Computed values

We ran r2SCAN+rVV10 on a free-standing Hf<sub>0.5</sub>Zr<sub>0.5</sub>O<sub>2</sub> slab (parent phase: polar orthorhombic Pca21, orientation: (011), cation layers: 8) (polar axis c, Hf and Zr in alternate planes, at +1.5% biaxial strain, bare, faces named by its polarization as cut) (remark: not checked against measurements; the film left that phase as it relaxed, and what it became depends on the search) and found that its CN_eff (cation layer 7 from the polarization's positive face) is 6.4 and its CN_eff (cation layer 8 from the polarization's positive face) is 5.5.